Sc2SbCl2 [P-3m1]
functional: r²SCAN+rVV10
ΔEf: -1.8 eV per atom

C2HgN2S2 [C2/m, monoclinic]
functional: r²SCAN
ΔEf: 0.3 eV per atom
experimental value: formation enthalpy 200.8 kJ/mol, or 0.2973 eV/atom (298.15 K)